Computed values

We ran rigid-ion Morse (force field) on wurtzite MgO (space group P63mc) (+2.4% uniaxial strain along [0001], other dimensions held) and found that its energy relative to the unstrained cell is 2.474 meV/atom and its uniaxial stress, positive in tension is 2.808 GPa.

When ordered Sn0.2Ge0.8 (space group R3m) (under biaxial strain of +1.2% in the (010) plane) is calculated with GFN1-xTB (tight binding), the energy relative to the unstrained cell is 2.538 meV/atom and the mean in-plane stress, positive in tension is 1.312 GPa.

When GeSi2O6 (space group C2) (+2% uniaxial strain along [001]) is calculated with PET-OMAD-S (machine-learned potential), the energy relative to the unstrained cell is 1.464 meV/atom and the uniaxial stress, positive in tension is 1.765 GPa.

When AgBiO3 (space group R-3) (-1.6% biaxial strain in the (0001) plane) is calculated with GGA-PBEsol, the energy relative to the unstrained cell is 3.925 meV/atom and the mean in-plane stress, positive in tension is -2.697 GPa.

When D022 VPd3 (under biaxial strain of -2.4% in the (001) plane) is calculated with PET-OMat-S (machine-learned potential), the energy relative to the unstrained cell is 13.83 meV/atom and the mean in-plane stress, positive in tension is -6.676 GPa.

When YRh3C (space group Pm-3m) (under uniaxial strain of -1.5% in the [111] direction) is calculated with DFT-LDA, the energy relative to the unstrained cell is 2.208 meV/atom and the uniaxial stress, positive in tension is -3.445 GPa.

We ran PET-OMat-S (machine-learned potential) on a two-dimensional structure of Sc2BiSbSe4Te2 (in-plane εxx = εyy = -2%) and found that its energy relative to the unstrained cell is 6.820 meV/atom and its mean in-plane stress, positive in tension is -1.966 N/m.

We ran MACE-MPA-0 (machine-learned potential) on Mo2Ru3Ag3 (space group Amm2) (+1.8% [001]/[010] shear strain) and found that its energy relative to the unstrained cell is 0.542 meV/atom and its shear stress is 0.634 GPa.

We ran PET-OMat-S+D3(BJ) (machine-learned potential) on Mg4Zn3O7 (space group R3m) (+1% biaxial strain in the (0001) plane) and found that its energy relative to the unstrained cell is 2.019 meV/atom and its mean in-plane stress, positive in tension is 3.368 GPa.

We ran PET-OMAD-S (machine-learned potential) on ordered InAl0.5Ga0.5O3 (space group Cm) (under biaxial strain of -0.8% in the (001) plane) and found that its energy relative to the unstrained cell is 0.709 meV/atom and its mean in-plane stress, positive in tension is -1.260 GPa.

When AgCrS2 (space group R3m) (uniaxial [1-100] strain of +1.5%, laterally clamped) is calculated with SevenNet-0 (machine-learned potential), the energy relative to the unstrained cell is 1.154 meV/atom and the uniaxial stress, positive in tension is 1.321 GPa.

We ran vdW-DF-cx on ordered KCl0.5Br0.5 (space group R-3m) (under uniaxial strain of -1.5% in the [11-20] direction) and found that its energy relative to the unstrained cell is 0.379 meV/atom and its uniaxial stress, positive in tension is -0.242 GPa.